Computed values

compound & symmetry & case & method & remark & result \\
\hline
VNi2Zn & P4/mmm & (110) face, 9.0-Å-thick slab & LDA & doubtful: it includes the strain energy of another functional's geometry & surface energy 2.58 J/m2 \\
V12Pt3As & Pmmm & neutral Pt-on-V antisite (site 2 of 5), 32-atom cell & vdW-DF3-opt1 & - & density of states within about 0.4 eV of the Fermi level 1.079 states/eV per atom \\
Ti2MoAu & Fm-3m & (110) face, 8.9-Å-thick slab & r2SCAN+SOC & - & calculated band gap 0.00 eV \\
YNiAl2 & Cmmm & (100) face, 6.2-Å-thick slab & r2SCAN & - & surface energy 1.58 J/m2 \\